{"formula": "amorphous indium zinc oxide with an atomic In:Zn ratio of 1:5", "case": "Zn atom (with a share of the trapped electrons; neighbours O at 1.89, 1.92 and 2.05 Å; nearest metal Zn at 2.77 Å; 2.34 Å from the defect) at interstitial H (charge -1; as a hydroxyl; nearest metals Zn at 2.3 Å, Zn at 2.3 Å, In at 2.5 Å, Zn at 2.6 Å and Zn at 2.6 Å)", "xc": "LAK on r2SCAN geometries", "remark": "such values missed their lab check; a learned potential made the glass; it may ionize in a larger cell; metals trap two of the electrons, and in HSE06 such forms are almost never as stable as charge +1; includes a lasting rearrangement of the glass", "quadrupole coupling C_Q of ⁶⁷Zn [MHz]": -27.0, "field-gradient asymmetry η": 0.55}
{"formula": "amorphous-phase InGaZnO4", "case": "Zn atom (bonded to 4 O at 1.89 to 1.98 Å), defect-free, quenched sample 1", "xc": "HSE06 on r2SCAN geometries", "remark": "such values missed their lab check; a learned potential made the glass", "quadrupole coupling C_Q of ⁶⁷Zn [MHz]": -13.0}
{"formula": "amorphous In-Ga-Zn-O (In:Ga:Zn = 1:1:4)", "case": "Zn atom (bonded to 4 O; 3.67 Å from the defect) at an O vacancy holding one H (charge -1; as H on metal; the missing O was bonded to 2 Ga and 1 Zn; nearest metals Ga at 1.8 Å, Zn at 1.9 Å, Ga at 2.7 Å, Ga at 3.1 Å and Ga at 3.4 Å)", "xc": "HSE06 on r2SCAN geometries", "remark": "such values missed their lab check; a learned potential made the glass; it may ionize in a larger cell; metals trap two of the electrons, and in HSE06 such forms are almost never as stable as charge +1", "quadrupole coupling C_Q of ⁶⁷Zn [MHz]": -18.6}
{"formula": "amorphous In-Ga-Zn-O (In:Ga:Zn = 1:3:6)", "case": "Zn atom (bonded to 4 O; 3.20 Å from the defect) at interstitial H (charge -1; as H on metal; nearest metals Ga at 1.6 Å, Zn at 2.1 Å, In at 2.7 Å, Zn at 3.2 Å and Ga at 3.3 Å)", "xc": "HSE06 on r2SCAN geometries", "remark": "such values missed their lab check; a learned potential made the glass; usually not the lowest form at this charge; includes a lasting rearrangement of the glass; the sign means little, as η is near 1", "quadrupole coupling C_Q of ⁶⁷Zn [MHz]": -20.8}
{"formula": "amorphous gallium zinc oxide with an atomic Ga:Zn ratio of 1:2", "case": "Zn atom (bonded to 4 O at 1.92 to 2.05 Å) (the lower in coupling of 2 such), defect-free, quenched sample 2", "xc": "LAK on r2SCAN geometries", "remark": "such values missed their lab check; a learned potential made the glass", "quadrupole coupling C_Q of ⁶⁷Zn [MHz]": -20.2}
{"formula": "amorphous gallium zinc oxide with an atomic Ga:Zn ratio of 2:1", "case": "Zn atom (bonded to 4 O and 1 H; to 4 O without the defect; 1.92 Å from the defect) at interstitial H (charge -1; as H on metal; nearest metals Zn at 1.7 Å, Zn at 1.8 Å, Zn at 1.9 Å, Ga at 3.1 Å and Ga at 3.5 Å)", "xc": "r2SCAN meta-GGA", "remark": "such values missed their lab check; a learned potential made the glass; usually not the lowest form at this charge; includes a lasting rearrangement of the glass", "quadrupole coupling C_Q of ⁶⁷Zn [MHz]": -18.6, "field-gradient asymmetry η": 0.59}
{"formula": "amorphous In-Ga-Zn-O (In:Ga:Zn = 1:2:1)", "case": "Zn atom (bonded to 5 O at 2.01 to 2.30 Å), defect-free, quenched sample 1", "xc": "r2SCAN with semicore states", "remark": "such values missed their lab check; a learned potential made the glass; the sign means little, as η is near 1", "quadrupole coupling C_Q of ⁶⁷Zn [MHz]": -21.0}
{"formula": "amorphous In-Ga-Zn-O (In:Ga:Zn = 3:1:2)", "case": "Zn atom (bonded to 6 O; 3.42 Å from the defect) at interstitial H (charge +1; as a hydroxyl; nearest metals Zn at 2.5 Å, In at 2.7 Å, Ga at 2.8 Å, Ga at 3.0 Å and In at 3.1 Å)", "xc": "r2SCAN meta-GGA", "remark": "such values missed their lab check; a learned potential made the glass; the structure isn't a minimum in HSE06", "quadrupole coupling C_Q of ⁶⁷Zn [MHz]": 15.6, "field-gradient asymmetry η": 0.53}
{"formula": "amorphous In-Ga-Zn-O (In:Ga:Zn = 4:2:3)", "case": "Zn atom (bonded to 5 O; 3.89 Å from the defect) at an O vacancy holding two H (charge 0; as two H on metals; the missing O was bonded to 3 In; nearest metals In at 2.0 Å, In at 2.2 Å, In at 2.3 Å, Ga at 3.0 Å and Zn at 3.1 Å)", "xc": "LAK on r2SCAN geometries", "remark": "such values missed their lab check; a learned potential made the glass", "quadrupole coupling C_Q of ⁶⁷Zn [MHz]": -14.6}
{"formula": "amorphous indium zinc oxide with an atomic In:Zn ratio of 1:2", "case": "Zn atom (bonded to 4 O at 1.89 to 2.01 Å), defect-free, quenched sample 2", "xc": "r2SCAN meta-GGA", "remark": "such values missed their lab check; a learned potential made the glass", "quadrupole coupling C_Q of ⁶⁷Zn [MHz]": 20.3, "field-gradient asymmetry η": 0.72}
{"formula": "amorphous In-Zn oxide (In:Zn = 1:3)", "case": "Zn atom (bonded to 5 O; 3.73 Å from the defect) at interstitial H (charge -1; as H on metal; nearest metals Zn at 1.7 Å, Zn at 1.7 Å, Zn at 2.6 Å, Zn at 2.6 Å and Zn at 2.7 Å)", "xc": "r2SCAN meta-GGA", "remark": "such values missed their lab check; a learned potential made the glass; usually not the lowest form at this charge", "quadrupole coupling C_Q of ⁶⁷Zn [MHz]": 8.9, "field-gradient asymmetry η": 0.48}
{"formula": "amorphous In-Ga-Zn-O (In:Ga:Zn = 1:1:2)", "case": "Zn atom (bonded to 4 O; 2.34 Å from the defect) at interstitial H (charge -1; as a hydroxyl; nearest metals Zn at 2.3 Å, Zn at 2.3 Å, Ga at 2.5 Å, Ga at 2.8 Å and In at 3.0 Å)", "xc": "LAK on r2SCAN geometries", "remark": "such values missed their lab check; a learned potential made the glass; metals trap two of the electrons, and in HSE06 such forms are almost never as stable as charge +1", "quadrupole coupling C_Q of ⁶⁷Zn [MHz]": 28.0}
{"formula": "amorphous In-Ga-Zn-O (In:Ga:Zn = 2:2:1)", "case": "Zn atom (neighbours O at 1.92, 1.93 and 2.05 Å; H at 1.64 Å; nearest metal In at 3.03 Å; 1.64 Å from the defect) at interstitial H (charge -1; as H on metal; nearest metals Zn at 1.6 Å, In at 1.9 Å, In at 3.0 Å, Zn at 3.3 Å and Zn at 3.3 Å)", "xc": "LAK on r2SCAN geometries", "remark": "such values missed their lab check; a learned potential made the glass; usually not the lowest form at this charge; includes a lasting rearrangement of the glass", "quadrupole coupling C_Q of ⁶⁷Zn [MHz]": 15.8, "field-gradient asymmetry η": 0.86}
{"formula": "amorphous In-Ga-Zn-O (In:Ga:Zn = 5:1:6)", "case": "Zn atom (bonded to 4 O; 3.26 Å from the defect) at an O vacancy (charge +2; the missing O was bonded to 2 In and 1 Ga; nearest metals In at 2.2 Å, Ga at 2.5 Å, Zn at 3.2 Å, Zn at 3.3 Å and In at 3.3 Å)", "xc": "HSE06 on r2SCAN geometries", "remark": "such values missed their lab check; a learned potential made the glass; includes a lasting rearrangement of the glass", "quadrupole coupling C_Q of ⁶⁷Zn [MHz]": -16.2}